DFT results

RuZr2Mg3 (P4/mmm) by r2SCAN -> calculated density 4.758 g/cm^3, average nearest-neighbour interatomic distance 2.949 Å, lattice parameter a 3.204 Å, c-axis lattice parameter 12.11 Å, ⟨d_NN⟩ (Zr site, 13-fold coordination) 3.097 Å
α-rubidium telluride (Pnma) by r2SCAN -> calculated density 3.545 g/cm^3, average nearest-neighbour interatomic distance 3.643 Å, lattice parameter a 9.076 Å, cell length b 5.579 Å, c-axis lattice parameter 11.05 Å, mean Rb–neighbor distance (4 nearest neighbors) 3.748 Å; vs experiment: Rb2Te (phase not stated): density 3.62 g/cm³ (pycnometric)
CdSiBr6 (R-3) by r2SCAN -> calculated density 4.716 g/cm^3, average nearest-neighbour interatomic distance 2.471 Å, lattice parameter a 6.527 Å, c-axis lattice parameter 17.75 Å, average distance from the Br site to its first coordination shell 2.422 Å
GeC2Si5 (I-4) by HSE06 -> calculated density 3.363 g/cm^3, average nearest-neighbour interatomic distance 2.036 Å, lattice parameter a 4.946 Å, c-axis lattice parameter 9.572 Å, mean Ge–neighbor distance (4 nearest neighbors) 2.350 Å, mean C–neighbor distance (4 nearest neighbors) 1.939 Å